Computed values

crystal & space group & method & hole effective mass (harmonic mean over directions) [mₑ] & relative energy E$_{rel}$ (reference: Pm$\bar{3}$m structure) [meV/atom] \\
\hline
orthorhombic BiGaO$_3$ & Imma, #74 & PBEsol & 1.175 & -120.7 \\